Crystal; Space group; System; Theory; Remark; Result
gaseous GaMe(OSiMe3); -; name: methyl(trimethylsiloxo)gallium; binary-encounter-Bethe (BEB) theory on Hartree-Fock orbitals with an ωB97M-V threshold; not checked against measurements; "total electron ionization (EI) cross-section maximum 19.0 Å²; incident electron energy at maximum ionization cross section 75 eV"
bare Ru(0001); -; "C atom (bonded to 3 C and Ru; one of 3 alike) of intact adsorbed (2,4-dimethylpentadienyl)(ethylcyclopentadienyl)ruthenium, coverage 0.99 per nm²"; PBEsol ΔSCF on r2SCAN+rVV10 geometries; "not checked against measurements; partly dissociated, with a bond stretched by over 18%"; core-level C 1s binding-energy shift (relative to C bonded to 3 C and Ru in gaseous Ru(EtCp)(dmpd), 1.43, 1.43, 1.50 and 2.15 Å from its heavy neighbours, after adding the adsorbate-free surface's work function) -0.23 eV
atomic fluorine adsorbed as a layer on Al/Co-terminated CoAl(110); -; 0.91 nm² of surface per periodic cell; r2SCAN+rVV10//rev-vdW-DF2; "not checked against measurements; the surface itself rearranges; the energy of spin polarization is rev-vdW-DF2's; the program warned about an electronic state; the slab's lower magnetic state isn't used"; "average formation energy per adsorbed species at 11.0 per square nanometre, relative to F2 in the gas phase -3.90 eV; average formation energy per adsorbed species at 13.2 per square nanometre, relative to F2 in the gas phase -3.87 eV"
c-[C(CH2CH3)(SiI2)CHCHCHCH] adsorbed on CoSi2(111) with Si termination; -; -; r2SCAN+rVV10//rev-vdW-DF2; "the same calculation in rev-vdW-DF2 missed its lab check; some starts fell apart, so it may be short-lived"; formation energy (gas-phase reference states: CH4, SiH4, HI, H2) 4.69 eV
a-SiO2 with a surface OH coverage of 4.1 per nm²; -; "reaction O-H* + AlMe3 → O-AlMe2* + CH4 (AlMe3 = trimethylaluminium) at a full inhibitor layer of acetic acid (bound by AcOH + OH* → C2H3O2* + H2O; 3.4 per nm²), less one molecule per cell,, at a gas pressure of 10 Pa, in a 1.45 nm² simulation cell"; transition-state theory on optB88-vdW//r2SCAN+rVV10; "not checked against measurements; one patch of a glass that a learned potential made; the slab has a lower form; with estimated vibrations"; "Arrhenius activation energy for reaction from the adsorbed state (250 °C) 0.60 eV; common logarithm of the forward reaction rate coefficient (per second, from the adsorbed state) at 250 °C 7.3; log10(k_−1/s⁻¹) for the reverse step at 250 °C -6.2; −kB d ln k_des/d(1/T) of the gaseous product at 250 °C 0.08 eV; log10 of the desorption rate constant of the gaseous product in s⁻¹ at 250 °C 12.1; decadic logarithm of the reaction probability per incident molecule at 250 °C -0.7"
N penetration TS at TaSi2(10-12) (Si-terminated); -; N coverage 1.0 atoms/nm², between the most stable surface site and the most stable subsurface site up to 2.15 Å deep; rev-vdW-DF2; -; "lower of the two N vibrational frequencies perpendicular to the path (host atoms fixed) 320 cm⁻¹; upper transverse-mode frequency of nitrogen in the rigid-lattice approximation 727 cm⁻¹"
amorphous InGaZnO4 of low density (4.75 g/cm³); -; "O atom (bonded to 2 In and 1 Ga; 3.50 Å from the defect) at an O vacancy holding one H (charge +1; as H on metal; the missing O was bonded to 2 In and 1 Ga; nearest metals Ga at 1.9 Å, In at 2.4 Å, In at 2.9 Å, Zn at 3.3 Å and Zn at 4.0 Å)"; HSE06 on r2SCAN geometries; "such values missed their lab check; a learned potential made the glass"; nuclear quadrupole coupling constant C_Q of ¹⁷O 5.31 MHz
gas-phase reaction BiMe3 + NH3 → BiMe2(NH2) + CH4; -; -; ωB97M-V//PBE0-D3(BJ); not checked against measurements; "ΔH_rxn at 298 K -9.9 kJ mol⁻¹; Gibbs energy change on reaction at 298 K and 1 bar -12 kJ mol⁻¹; Gibbs energy change on reaction at 500 K and 1 bar -13 kJ mol⁻¹; Gibbs energy change on reaction at 700 K and 1 bar -14 kJ mol⁻¹"
clean TiN(100) surface; -; "reaction Ru(chd)(CO)3 → C9H7O3Ru* + H* (by C-H scission, on the surface's metal atoms; Ru(chd)(CO)3 = tricarbonyl(1,3-cyclohexadiene)ruthenium) at a full inhibitor layer of pyridine (bound by pyridine → C5H4N* + ½ H2; 4.5 per nm²), at a gas pressure of 10 Pa, in a 1.78 nm² simulation cell"; transition-state theory on rev-vdW-DF2//r2SCAN+rVV10; "not checked against measurements; from a constrained structure, not a true saddle; its electronic state is in doubt; the final products' energy is unknown; with estimated vibrations"; "lg(r_net / s⁻¹) per site, competing pathways excluded, T = 150 °C -39.0; lg(r_net / s⁻¹) per site, competing pathways excluded, T = 250 °C -31.9; lg(r_net / s⁻¹) per site, competing pathways excluded, T = 350 °C -27.0"
Si(100)-(2×1) with one OH and one H on each dimer, all OH on the same side of the dimer row; -; etch step (*Si)2(*SiH)Si(OH) + H2O(g) + H2O(g) → (*Si)2Si(OH)2 + *SiH2 + H2O(g) (H2O breaking the Si-Si dimer bond, with a second H2O as the proton's relay), simulation cell with a 1.18 nm² cross-section parallel to the surface; transition-state theory on ωB97M-V//r2SCAN+rVV10; "r2SCAN+rVV10 missed its lab check on barriers; a higher saddle may lie on the way"; "log10(k/s⁻¹) from the adsorbed state at 25 °C -15.2; log10(k/s⁻¹) from the adsorbed state at 250 °C -3.6; log10(k/s⁻¹) from the adsorbed state at 600 °C 2.5"
amorphous In-Zn mixed oxide with a molar In-to-Zn ratio of 1:1; -; "In atom (bonded to 6 O; 3.91 Å from the defect) at an O vacancy (charge 0; the missing O was bonded to 2 In and 1 Zn; nearest metals In at 1.7 Å, Zn at 1.7 Å, In at 1.8 Å, Zn at 3.4 Å and Zn at 3.5 Å)"; r2SCAN; "such values missed their lab check, which had only other elements; a learned potential made the glass"; "¹¹⁵In NQCC (C_Q) -159 MHz; EFG asymmetry parameter η 0.73"
Al2O3 on Al0.25Ga0.75N(0001); -; "O atom (bonded to 3 Al at 1.80 to 1.89 Å; 2.6 Å from the defect's centre; 1.2 Å into the amorphous Al2O3 from the interface at the N face (000-1) of Al0.25Ga0.75N) at an O vacancy (charge +2; 2.9 Å into the amorphous Al2O3 from the interface at the N face (000-1) of Al0.25Ga0.75N) in a stack"; HSE06 ΔSCF; "atoms' shifts narrowly missed their lab check; one small model of the interface; the glass has partly ordered; includes a wider rearrangement of the stack; atoms move off their sites"; O 1s binding energy shift relative to the average inside the defect-free amorphous Al2O3 1.64 eV
perovskite SrTiO3 with 4 Ca for Sr in 8 formula units; -; one quasi-random cell, (001) film clamped to the lattice of SrMoO3, space group Pm; r2SCAN+rVV10; "not checked against measurements; the perovskite cell's tilts and polarity may come from its cation order; for one orientation of the dopants"; strain energy relative to the unstrained cell 40.6 meV per formula unit
porous organosilicate glass (SiCOH) with two methyl groups to three Si (modelled as Si27C18O45H54); -; one He atom, at one cell's bottleneck, centred 2.95 Å from the nearest atom of the undisturbed glass, closest contact He to H 2.96 Å, at the transition state; r2SCAN+rVV10; the glass is a bond-switching model; highest harmonic normal-mode frequency of the gas species with the glass network fixed 70 cm⁻¹
amorphous HfO2 surface at a coverage of 6.7 OH per nm²; -; "surface Hf atom (bonded to 6 O, and to 2 O of the adsorbate; 3.1 Å below the adsorbate-free surface's top heavy atom) beside reacted CF3COOH (split into C2F3O2 (on Hf) and H (on O)), adsorption density 0.84 nm⁻²"; PBEsol ΔSCF on r2SCAN+rVV10 geometries; "its lab check passed, but had no case like this; one small patch, and a learned potential made the glass; its calibration, in a metal, may not carry over; other products may be lower; less sure for a transition metal in a compound"; hafnium 4f7/2 ionisation energy referred to the adsorbate-free surface's vacuum level after calibration against a single measured line 20.62 eV
IrSi; Pnma; H migration by the interstitial mechanism, no tunneling, in the slowest direction, along [100]; r2SCAN + harmonic transition-state theory; not checked against measurements; "log10 of the diffusion coefficient in m²/s at 100 °C -13.2; log10 of the diffusion coefficient in m²/s at 400 °C -10.2; log10 of the diffusion coefficient in m²/s at 800 °C -8.8; effective activation energy of diffusivity, −kB d(ln D)/d(1/T), at 400 °C 0.49 eV; log₁₀[D₀/(m² s⁻¹)] at 400 °C -6.5"
Ti(CH3NCH2)(N(CH3)2)2Cp adsorbed on Al-terminated Al3Ti(110); -; -; RPBE//rev-vdW-DF2; the same calculation in rev-vdW-DF2 missed its lab check; ΔEf [Ti(s), CH4(g), NH3(g), H2(g) reference] 13.43 eV
the first transition state in the aqueous cleavage of the Si-N bond of Si(NH2)(OH)2-N(SiH3)2 (a cluster model of silicon nitride) by HF with H3O⁺; -; "3 further explicit waters, etchant at 1 mol/L, its parts already together, associative path; at this point: Si-F forms and H transfer"; B3LYP-D4/C-PCM; -; "length of the Si–N bond to the leaving group 1.709 Å; imaginary-mode frequency νi (magnitude) 130 cm⁻¹; Si-F distance (forming bond) 2.385 Å; angle between the forming bond and the leaving-group bond 87 °"
reaction TiCpCl3* → TiCpCl2* + Cl* on Al-terminated γ-TiAl(110); -; -; optB88-vdW//rev-vdW-DF2; this method puts whole depositions too far uphill; reaction energy with each species adsorbed separately -0.74 eV
aqueous [NiF3(H2O)3]; -; octahedral, doublet; ωB97M-V/SMD//B3LYP-D4 with no outer waters; -; "HOMO energy -11.288 eV; LUMO energy (may be a diffuse state) -2.253 eV; continuum solvation energy -167.2 kJ mol⁻¹; dipole moment 9.61 D"
the aqueous cleavage of the Si-O bond of Si(OSiH3)3-OH (a cluster model of SiO2) by HF2⁻ with NH4⁺; -; 3 further explicit waters, etchant at 1 mol/L, its parts already together, associative path; ωB97M-V/C-PCM//B3LYP-D4; "this method missed its lab check; the change with temperature is unreliable"; log10 k (Eyring, per bond, k in s⁻¹, 80 °C, 1 M preassociated etchant) 2.4
reaction WCl5(C2H4)(g) + e⁻ → WCl5⁻(g) + C2H4(g); -; -; B2GP-PLYP-D3(BJ)//ωB97X-D3(BJ); not checked against measurements; thermodynamic threshold energy at 0 K -2.87 eV
stage-1 LiC6; -; -; r2SCAN; not checked against measurements; "G/A (ballistic) across (0001) 0.313 ×10¹⁵ S/m²; G/A (ballistic) across (10-10) 0.712 ×10¹⁵ S/m²; G/A (ballistic) across (11-20) 0.705 ×10¹⁵ S/m²; G/A (ballistic) across (10-11) 0.543 ×10¹⁵ S/m²; ⟨G/A⟩ in the ballistic limit, averaged over all plane normals 0.594 ×10¹⁵ S/m²"
silicon carbodiimide nitride; No. 41; F(N), at the 8b Wyckoff position with 1 C nearest neighbours, average distance 1.21 Å; r2SCAN with HSE06 band edges; a further charge may be stable; single stable charge state of the dopant 0.00 e